{"compound": "GaAl", "space_group": "R-3m", "system": "+3% biaxial strain in the (10-10) plane", "method": "r²SCAN+rVV10", "density of states within about 0.2 eV of the Fermi energy [states/eV per atom]": 0.387}
{"compound": "Tl2MnGeTe4", "space_group": "I-42m", "method": "GGA-PBEsol", "heat of formation [eV atom⁻¹]": -0.13}
{"compound": "NaCl-type yttrium antimonide", "method": "PET-OMAD-S (machine-learned potential)", "remark": "without LO-TO splitting", "maximum zone-center phonon frequency (no LO-TO splitting) [1/cm]": 161}
{"compound": "Cu3Pb3TiV", "space_group": "P4mm", "method": "MS2", "total magnetic moment per atom [Bohr magnetons per atom]": 0.36}
{"compound": "Pd2ZnBi", "space_group": "Fm-3m", "method": "SCAN", "density of states within about 0.2 eV of the Fermi energy [states/eV per atom]": 0.285, "mean magnitude of the group velocity on the Fermi surface [10⁵ m/s]": 8.157}
{"compound": "Hf2O8TiV", "space_group": "C2/m", "method": "GGA-PBE", "maximum local spin moment [μB]": 0.786}
{"compound": "CoCu2Ni2", "space_group": "R3m", "method": "MACE-MPA-0 (machine-learned potential)", "remark": "without LO-TO splitting", "maximum zone-center phonon frequency (no LO-TO splitting) [1/cm]": 257}
{"compound": "Hf2N5Zr3", "space_group": "R-3m", "system": "+2.4% uniaxial strain along [1-100], other dimensions held", "method": "GGA-PBEsol", "mean nearest-neighbour distance [Å]": 2.257, "minimum distance from N to its nearest neighbors [Å]": 2.238, "maximum first-shell bond length around nitrogen [Å]": 2.340}
{"compound": "AlGaIn2O6", "space_group": "P-6m2", "method": "GGA-PBEsol", "incompressibility [GPa]": 191}
{"compound": "AgCo2Ta", "space_group": "P4/mmm", "method": "PET-OMat-S (machine-learned potential)", "volume per atom [Å3/atom]": 13.7}
{"compound": "Cd7HgTe8", "space_group": "Cm", "method": "Stillinger-Weber (force field)", "incompressibility [GPa]": 43}
{"compound": "Ga3InN6Sc2", "space_group": "Cm", "method": "PBE0+D3(BJ)", "calculated smallest direct gap [eV]": 3.049}
{"compound": "hcp ruthenium metal", "space_group": "P6_3/mmc", "method": "GFN1-xTB (tight binding)", "frequency of the lowest Γ-point optical mode (negative values denote imaginary frequencies) [1/cm]": 158.2}
{"compound": "CuAu-ordered AsGa2Sb", "space_group": "P-4m2", "system": "on the lattice of Al2AsSb", "method": "GGA-PBEsol", "remark": "doubtful", "elastic tensor component C44 [GPa]": 41.58, "ν (Hill average)": 0.256, "longitudinal wave speed c_L in a polycrystal [km/s]": 4.250, "polycrystalline transverse sound velocity [km/s]": 2.434, "Debye temperature Θ_D from the average sound velocity [K]": 271.8}
{"compound": "CsAuTe", "space_group": "Pmma", "system": "-2.4% biaxial strain in the (001) plane", "method": "GGA-PBEsol", "remark": "doubtful", "ε_∞ (isotropic average)": 7.237, "long-wavelength refractive index n_∞ averaged over polarisation directions": 2.690}
{"compound": "AlGaInScSe6", "space_group": "Cm", "method": "SevenNet-0 (machine-learned potential)", "modulus of rigidity (Hill average) [GPa]": 11.44, "modulus of elasticity (Hill average) [GPa]": 30.96, "ν (Hill average)": 0.353, "longitudinal wave speed c_L in a polycrystal [km/s]": 3.160, "polycrystalline transverse sound velocity [km/s]": 1.506, "Debye temperature Θ_D from the average sound velocity [K]": 174.7}
{"compound": "P4TlY3Zn", "space_group": "P-43m", "system": "-0.8% uniaxial strain along [111]", "method": "GGA-PBE", "electron band mass [m_e]": 0.67}
{"compound": "ScTaO4", "space_group": "P-4m2", "method": "HSEsol", "calculated E_g [eV]": 3.99}
{"compound": "Ag2Nb8O21", "space_group": "C2/m", "method": "r²SCAN", "remark": "doubtful: the result may have an error that comes from the set-up or the analysis", "d_avg (Nb site to first-shell neighbours) [Å]": 2.045}
{"compound": "O9Pb3SnTi2", "space_group": "Cmm2", "method": "PBE+U", "electron band mass [m_e]": 1.01}
{"compound": "rhombohedral KNbO3", "space_group": "R3m", "system": "+1% uniaxial strain along [0001]", "method": "LDA (VWN)", "calculated smallest direct gap [eV]": 3.348}
{"compound": "tetragonal dimolybdenum nitride", "system": "+3.6% biaxial strain in the (001) plane, other dimensions held", "method": "GGA-PBE", "density of states within about 0.2 eV of the Fermi energy [states/eV per atom]": 0.728}
{"compound": "C8GeSi7", "space_group": "P3m1", "system": "-1.5% uniaxial strain along [0001]", "method": "PET-OMat-S (machine-learned potential)", "volume per atom [Å3/atom]": 10.6}
{"compound": "HgNSbSi", "space_group": "P3m1", "method": "MACE-MPA-0 (machine-learned potential)", "heat of formation [eV atom⁻¹]": 0.34}
{"compound": "HfN4Nb2Ti", "space_group": "P2/m", "system": "-2% uniaxial strain along [010]", "method": "GGA-PBEsol", "volume per atom [Å3/atom]": 10.3}
{"compound": "ScSi2TaO8", "space_group": "I-4m2", "method": "GGA-PBEsol", "incompressibility [GPa]": 232}
{"compound": "CuInTb", "space_group": "P-62m", "system": "-0.75% biaxial strain in the (0001) plane", "method": "GGA-PBEsol", "lattice strain perpendicular to the (0001) planes [%]": 0.882}
{"compound": "MgCu2SnTe4", "space_group": "I-4", "system": "on the lattice of MgCu2GeTe4", "method": "GGA-PBEsol", "mean nearest-neighbour distance [Å]": 2.569, "mean bond length between the Sn site and its 4 nearest neighbours [Å]": 2.776}
{"compound": "Al2GaInN4", "space_group": "Pm", "system": "+1% biaxial strain in the (001) plane", "method": "GGA-PBE", "maximum first-shell bond length around indium [Å]": 2.180, "lattice strain perpendicular to the (001) planes [%]": -0.649}
{"compound": "WMoSe2Te2", "space_group": "P-6m2", "method": "LAK", "harmonic average of the effective mass of holes over crystal directions [m_e]": 1.008}
{"compound": "SeTeZn2", "space_group": "P3m1", "system": "-1% biaxial strain in the (11-20) plane", "method": "PET-MAD-S 1.6 (machine-learned potential)", "E(ε) − E(0) [meV atom⁻¹]": 1.560, "mean in-plane normal stress in the tension-positive convention [GPa]": -1.008}
{"compound": "beta-NaFeO2-type magnesium silicon nitride", "system": "on the lattice of MnSiN2", "method": "GGA-PBEsol", "harmonic average of the effective mass of holes over crystal directions [m_e]": 1.488}